Calculated properties

cubic ZnTe, Rh dopant on a Zn site (RhZn); HSE06; minimum Rh–Te interatomic distance in charge state +1: 2.57 Å; off-centre displacement of the Rh atom at charge +1: 0.04 Å; minimum Rh–Te interatomic distance in charge state 0: 2.61 Å; off-centre displacement of the Rh atom at charge 0: 0.06 Å; minimum Rh–Te interatomic distance in charge state -1: 2.59 Å; off-centre displacement of the Rh atom at charge -1: 0.25 Å